First-principles data

BiSbO2Se (space group I4mm) by r²SCAN+rVV10 → density 8.11 g/cm³, energy above competing phases 36 meV/atom, cohesive energy 3.83 eV/atom
YSnVS5 (space group P21/m) by r²SCAN+rVV10 → calculated band gap 0.34 eV
TiFeSi (space group Pnma) by r²SCAN → bulk modulus 161 GPa
SrIr2O5 (space group P-1) by r²SCAN → density 8.08 g/cm³, energy above competing phases 72 meV/atom, cohesive energy 5.22 eV/atom
ordered Sr0.5Ca0.5AuAs (space group Imm2) by r²SCAN → formation energy -0.94 eV/atom
MgZrCo4 (space group F-43m) by GGA-PBEsol → net magnetic moment 0.53 μB/atom
defect chalcopyrite CdGa2Te4 (space group I-4) by r²SCAN → shear modulus 18 GPa, Young's modulus 44 GPa
Mg4Si2O7(OH)2·H2O (010) (space group Imm2) by r²SCAN+rVV10 → surface energy 1.05 J/m2
ZrVTe4 (space group I4/mmm) by r²SCAN+rVV10 (remark: the magnetic order is undecided) → net magnetic moment 0.05 μB/atom
bismuth diselenide (space group C2/m) by r²SCAN+rVV10 → shear modulus 8 GPa, Young's modulus 22 GPa
MgBePN3 (space group Cc) by r²SCAN → density 3.19 g/cm³, energy above competing phases 93 meV/atom, cohesive energy 4.93 eV/atom
LaV3O6 (space group C2/m) by r²SCAN+U → formation energy -2.74 eV/atom